am-HfO₂ with a surface OH concentration of 6.7 per nm², N atom (bonded to 2 C and Zr, and to Hf of the surface) of intact adsorbed ZrCp(NMe2)3, surface concentration Γ = 0.84 nm⁻²; HSE06 ΔSCF on r²SCAN+rVV10 geometries (remark: not checked against measurements; one small patch, and a learned potential made the glass; a bond of the surface opens); core-level N 1s binding-energy shift (relative to N bonded to 2 C and Zr in gaseous ZrCp(NMe2)3, a mean over 3 such atoms): -0.14 eV